Simulation summary

HSE predicts that neutral V<sub>Rh</sub> in RhPt<sub>2</sub>B (space group Pmmn, #59) (32-atom simulation cell, with respect to the elemental phases) (remark: doubtful: it includes the strain energy of another functional's geometry) has an E<sub>form</sub> of 1.3 eV.
HISS predicts that the (1 1 0) facet of ceria (CeO<sub>2</sub>) (9.5 Å thin film) has a theoretical E<sub>g</sub> of 3.8 eV. Experimentally, bulk CeO2 (Fm-3m) has a band gap of 3.19 eV.
GGA-PBEsol predicts that In<sub>5</sub>GaAl<sub>4</sub>P<sub>6</sub>Sb<sub>4</sub> (space group Cm, #8) has an In<sub>3</sub>Al<sub>2</sub>P<sub>3</sub>Sb<sub>2</sub>–Ga<sub>3</sub>Al<sub>2</sub>P<sub>3</sub>Sb<sub>2</sub> mixing energy (R3m endmembers as reference) of 10.77 meV/atom.
r²SCAN predicts that Se<sub>Po</sub> in Rb<sub>3</sub>PoH (space group R-3m, #166) (1 of 7 replaced) has a lattice parameter along the a axis of 7.989 Å, a unit-cell parameter c of 9.787 Å, a doped-site bond distance d<sub>avg</sub>, averaged over the 12 nearest neighbours of 3.908 Å and a volume change per atom of -1.957 %.
r2SCAN+D3(BJ) gives Sn<sub>Sb</sub> in Na<sub>2</sub>ScSbSe<sub>4</sub> (space group P2/m, #10) (1 of 4 replaced) (remark: doubtful: it includes the strain energy of another functional's geometry) a substitution energy E<sub>sub</sub> of -0.2 eV.
MS1 predicts that L12 Ni<sub>3</sub>Ge (space group Pm-3m, #221) has a DOS near E<sub>F</sub> (about ±0.4 eV) of 0.633 states/eV per atom.
r²SCAN gives BaCaMgAu<sub>2</sub> (space group I-4m2, #119) a DOS near E<sub>F</sub> (about ±0.4 eV) of 0.595 states/eV per atom.
PET-MAD-S 1.6 (machine-learned potential) predicts that V<sub>3</sub>SiC (space group Cmcm, #63) has a V/N of 12 Å³/atom.
r2SCAN+D3(BJ)-ATM predicts that Ti<sub>4</sub>RuAg (space group P4/mmm, #123) has a V/N of 16 Å³/atom.
rVV10 gives neutral V<sub>Te</sub> (site 3 of 9) in Bi<sub>2</sub>Sb<sub>4</sub>Te<sub>9</sub> (space group P3m1, #156) (45-atom simulation cell, with respect to the elemental phases) an E<sub>form</sub> of 1.6 eV.
GGA-PBEsol gives neutral V<sub>Ca</sub> in CaMgLaAg (space group P4mm, #99) (32 atoms/cell) a DOS near E<sub>F</sub> (about ±0.4 eV) of 0.889 states/eV per atom.
optPBE-vdW predicts that CaSn<sub>2</sub>S<sub>3</sub> (space group I4/mmm, #139) has an electron effective mass m* of 0.13 m0.
HSE gives a (10-10)-oriented Nb<sub>2</sub>V<sub>3</sub>Al surface (space group P6<sub>3</sub>/mmc, #194) (12.7 Å thin film) (remark: doubtful: it includes the strain energy of another functional's geometry) a surface energy σ of 2.5 J/m².
PBE0 gives neutral V<sub>Ag</sub> in LiSr<sub>2</sub>AgO<sub>4</sub> (space group P4/mmm, #123) (32 atoms/cell) a theoretical gap between the highest occupied and lowest unoccupied levels of 1.789 eV, a total magnetic moment per cell of 3 μB and a max. atomic spin moment m<sub>s</sub> of 0.667 μB.
HSE gives neutral H<sub>i</sub> in YCu<sub>6</sub>Ge<sub>2</sub> (space group P4/mmm, #123) (36 atoms/cell) a DOS near E<sub>F</sub> (about ±0.4 eV) of 0.234 states/eV per atom.
DFT-LDA predicts that Li<sub>2</sub>SiGe<sub>3</sub>As<sub>6</sub> (space group P1, #1) (remark: doubtful: it includes the strain energy of another functional's geometry) has a LiGe<sub>2</sub>As<sub>3</sub>–LiSi<sub>2</sub>As<sub>3</sub> mixing energy (Imm2 endmembers as reference) of -0.116 meV/atom.